Simulation summary

ωB97M-V//r2SCAN+rVV10 run on amorphous HfOF2, reaction Hf(CO)2* + 4 F* → Hf vacancy + HfF4(CO)2(g) at a top Hf atom (originally bonded to 6 F), 1.39 nm² cell (remark: not checked against measurements; a state may be metastable; one site of one small amorphous model) finished: desorption energy of the etch product = 3.22 eV
rev-vdW-DF2 run on SiH2Cl2* dissociation to SiH2Cl* + Cl* on the Ni/Si termination of NiSi(111), Cp-precovered at 1.9 nm⁻², lateral cell area: 1.54 nm² (remark: not checked against measurements; an adsorbed state may be short-lived) finished: reaction energy (each species adsorbed separately) = -1.48 eV
DFT-HSE06 run on zinc-blende SiGe (#216), C replacing Si neighboring a Ge vacancy (CSi–VGe), ordered-alloy cell, N↑ − N↓ equivalent to 0 μB with defect charge 0 and 1 μB with defect charge -1 (remark: the same atoms are lower as another defect; the spin is unsure; may be a broken-symmetry spin state; such values missed their lab check) finished: relaxation energy (charge 0, from the geometry of charge -1) = 0.21 eV, Huang Rhys factor (charge 0, from the geometry of charge -1) = 16, effective phonon energy (charge 0, along the 0/-1 configuration coordinate) = 13 meV, relaxation energy (charge -1, from the geometry of charge 0) = 0.34 eV, Huang Rhys factor (charge -1, from the geometry of charge 0) = 21, effective phonon energy (charge -1, along the 0/-1 configuration coordinate) = 16 meV
scalar-relativistic r2SCAN run on isolated neutral Re–Tl diatomic system, state: lowest found, energy reference: free atoms (remark: not checked against measurements; lacks spin-orbit coupling, which matters here) finished: interaction energy (1.2 Å apart) = 143.3 eV, interaction energy (1.3 Å apart) = 94.75 eV, interaction energy (1.4 Å apart) = 63.27 eV, interaction energy (1.5 Å apart) = 41.95 eV, interaction energy (1.6 Å apart) = 27.80 eV, interaction energy (1.8 Å apart) = 11.40 eV
DFT-r2SCAN run on MgO (Fm-3m), Li on Mg's site next to Na on Mg's site, in its lowest form at each charge (remark: the pair may not be bound; not checked against measurements) finished: lowest principal value of the elastic dipole (positive if it expands the crystal) (charge -2, Fermi level at the valence band top) = 7.1 eV, middle principal value of the elastic dipole (positive if it expands the crystal) (charge -2, Fermi level at the valence band top) = 7.2 eV, highest principal value of the elastic dipole (positive if it expands the crystal) (charge -2, Fermi level at the valence band top) = 8.0 eV
r2SCAN-D4/SMD//B3LYP-D4 run on aqueous-phase Si–O bond scission by H3PO4 + H3O⁺ in the SiO2 model cluster Si(OH)2F-OSi(OH)3, 1 M pre-complexed etchant, +3 explicit H2O, associative route (remark: this method missed its lab check) finished: log10 of the Eyring rate per bond in s⁻¹ (25 °C, 1 mol/L of preassociated etchant) = 3.1
DD-PBE0 on HSE06 geometries run on monoclinic ZrO2 (#14), Os replacing Zr (OsZr), charge -3, spin 1/2, about C1 symmetry, nucleus: Zr with 7 O at 2.10 to 2.25 Å, 2.9 Å from the atom with the most spin (remark: hardly checked against measurements for such a metal; this charge is never the stable one; the isotropic part is numerically unsure by about 3 MHz; the isotropic part lacks core polarization) finished: isotropic ⁹¹Zr hyperfine coupling a = -3.63 MHz
DFT-PBEsol run on pristine Ir(111), band of the antisymmetric C-H stretch of CH3 bonded to Si (4 modes per cell) at the reacting site after the step SiMe3* → SiMe2* + Me* (earlier: SiMe3(NMe2) dissociates at its bond to NMe2), A_cell = 1.0 nm² (remark: the product may have lower forms) finished: mean length of the stretching bonds = 1.106 Å
DFT-r2SCAN run on amorphous oxide of In and Ga in the atomic ratio 3:1, O atom (bonded to 3 In at 2.01 to 2.11 Å), non-defective cell, melt-quench realization 7 (remark: such values missed their lab check; a learned potential made the glass) finished: quadrupole coupling C_Q of ¹⁷O = 5.65 MHz, field-gradient asymmetry η = 0.39
HSE06-D3(BJ)//r2SCAN+rVV10 run on (100) surface of β-ZrF4, reaction Zr* + 4 F* + 3 H2O(g) → Zr vacancy + ZrF(OH)3(g) + 3 HF(g) at a top Zr atom (originally bonded to 6 F), A = 1.54 nm² per surface cell (remark: r2SCAN+rVV10 missed its lab check on which materials etch) finished: overall reaction energy per atom removed = 4.69 eV
optB88-vdW//rev-vdW-DF2 run on atomic O adsorbed on Mo(110) precovered with 1.1 PhMe per nm², lateral cell area: 1.75 nm² (remark: the same calculation in rev-vdW-DF2 missed its lab check on clean surfaces) finished: formation energy (against H2O(g) and H2(g)) = -1.91 eV
DFT-r2SCAN run on ZrN (#225), mode I cleavage on (110), interlayer spacing 1.62 Å at the cut, mixed Zr/N termination on both faces (remark: r2SCAN probably overstates the clean faces' magnetism) finished: largest atomic magnetic moment (at a rigid opening of 1.9 Å) = 0.17 μB, largest atomic magnetic moment (at a rigid opening of 2.6 Å) = 0.22 μB, largest atomic magnetic moment (at a rigid opening of 3.6 Å) = 0.24 μB, largest atomic magnetic moment (rigidly separated, far apart) = 0.25 μB
PBEsol on HSE06 geometries run on 4H-SiC (P63mc), Ru on Si's site, 4H polytype, charge +1, spin 1/2, on the hexagonal site of Si, about C1 symmetry, nucleus: Ru with 4 C at 1.95 to 1.97 Å, part of the defect and with the most spin (remark: transition-metal guests' couplings missed their lab check; sensitive to the k-mesh; rough, as it's sensitive to the k-mesh; the orbital term is left out, and may be large) finished: isotropic ¹⁰¹Ru hyperfine coupling a = 27.1 MHz, axial ¹⁰¹Ru hyperfine coupling b (A∥ = a + 2b) = 24.5 MHz
DFT-PBEsol run on otherwise H-covered Si0.25Ge0.75(001)-2×1, band of the symmetric B-H stretch of BH2 bonded to two Si (one mode per cell) at the reacting site after the step B2H6(g) → BH3* + BH3(g) (at the two atoms of one dimer (bare Si and bare Si)), 2.5 nm² cell (remark: not checked against measurements; the product may have lower forms) finished: infrared intensity (per cell, field normal to the surface) = 16 km/mol
RPBE on rescaled PBEsol geometries run on Co (#225), free-standing wire, 1.27 nm across and running along [110],, periodic cell containing 30 atoms (remark: not checked against measurements) finished: excess energy over the bulk crystal (0 K) = 0.455 eV/atom, excess energy per nominal surface area (0 K) = 2.13 J/m²
DFT-r2SCAN run on O vacancy in the interfacial region of orthorhombic Hf0.5Zr0.5O2(100) on amorphous Al2O3, distance from interface 1 into the amorphous Al2O3: 0.7 Å (remark: one site in one model; the glass itself may hold the carrier; the same calculation in HSE06 missed its lab check) finished: transition level above valence band of orthorhombic Hf0.5Zr0.5O2 (+1/0) = 4.04 eV
r2SCAN on r2SCAN+rVV10 geometries run on bare anatase TiO2(101), Cl atom (bonded to Ti of the surface) of reacted SiH2Cl2 (split into ClH2Si (on O and Ti) and Cl (on Ti)), coverage 0.86 per nm² (remark: other products may be lower) finished: Bader charge of Cl (ground state) = -0.59 e, Bader charge of Cl (with the core hole, counting its charge) = 0.06 e, adsorbate's gain of Bader electrons with the core hole (which overstates the charge transfer) = 0.30
r2SCAN+rVV10 run on a free-standing (-111) film of 6 cation layers cut from monoclinic (P21/c) HfO2, with 2 H2O taken up on each face, doped with 1 La for Hf and 1 interstitial H per 44 Å² cell, dopants in the outermost cation layer (remark: not checked against measurements; sensitive to the arrangement of H; the k-mesh can miss a band edge) finished: ionisation energy (face near the dopants) = 6.34 eV, ionisation energy (far face) = 6.54 eV, electron affinity (face near the dopants) = 1.72 eV, electron affinity (far face) = 1.92 eV, calculated band gap (counting any surface states) = 4.62 eV
HSE06-D3(BJ)//r2SCAN+rVV10 with a ωB97M-V cluster correction run on α-cristobalite SiO2(101) with 4.9 single silanols per nm², reaction O-SiH2Me* + NH3 → O-SiHMe(NH2)* + H2 (co-reactant's ligand exchange; following O-H* + SiH3Me → O-SiH2Me* + H2; the grafted Si is bonded to one O of the surface), 1.63 nm² cell (remark: r2SCAN+rVV10 missed its lab check on barriers; a higher saddle may lie on the way) finished: activation barrier (from the adsorbed state) = 1.49 eV, transition-state energy (relative to the separated reactants) = 0.80 eV, reverse barrier (from the adsorbed products) = 1.73 eV
rev-vdW-DF2 run on Al(CH3)2Br on the Al-terminated (110) surface of D0₂₃ ZrAl3 (remark: some starts fell apart, so it may be short-lived) finished: shortest bond from adsorbate Al to surface Al = 2.70 Å, shortest bond from adsorbate Al to surface Zr = 2.89 Å, shortest bond from adsorbate Br to surface Al = 2.53 Å, shortest bond from adsorbate C to surface Al = 2.15 Å, Al-Br bond length within the adsorbate = 2.61 Å, longest Al-C bond length within the adsorbate = 2.30 Å
harmonic transition-state theory on optB88-vdW//rev-vdW-DF2 run on the reaction SiCl3OC(CH3)(CHC(CH3)(O))* → SiCl2OC(CH3)(CHC(CH3)(O))* + Cl* on Co/Si-terminated CoSi2(110) (remark: the same calculation in rev-vdW-DF2 missed its lab check on barriers; DFT didn't follow the whole path) finished: log10 of the backward rate constant in s⁻¹ (300 °C, per site at unit coverages) = 0.8, log10 of the reaction probability per collision from the gas (300 °C) = 0.0
optB88-vdW//rev-vdW-DF2 run on HCO adsorbed on Rh(211) precovered with 1.7 hfac per nm², 1.78 nm² cell, hfac: hexafluoroacetylacetonate (remark: the same calculation in rev-vdW-DF2 missed its lab check on clean surfaces; the layer has a lower arrangement that the search missed; the search may have missed a lower arrangement of the layer) finished: formation energy (against CH4(g), H2O(g) and H2(g)) = 0.87 eV
binary-encounter-Bethe (BEB) theory on G0W0 levels//ωB97X-D3(BJ) run on gaseous RuF, name: ruthenium monofluoride (remark: not checked against measurements) finished: electron-impact ionization rate coefficient (Maxwellian electrons, kT = 2 eV) = 5.6e-16 m³/s, electron-impact ionization rate coefficient (Maxwellian electrons, kT = 3 eV) = 3.3e-15 m³/s, electron-impact ionization rate coefficient (Maxwellian electrons, kT = 5 eV) = 1.7e-14 m³/s, electron-impact ionization rate coefficient (Maxwellian electrons, kT = 10 eV) = 6.9e-14 m³/s
PBEsol on HSE06 geometries run on α-Al2O3, Ca replacing Al neighboring Y replacing Al (CaAl–YAl), charge 0, spin 1/2, about C1 symmetry, nucleus: O with 2 Al at 1.84 to 1.91 Å, 1 Y at 2.10 Å and 1 Ca at 2.23 Å, 2.26 Å from the atom with the most spin (remark: the sign means little, as η is near 1) finished: quadrupole coupling eQVzz/h of ¹⁷O = 4.23 MHz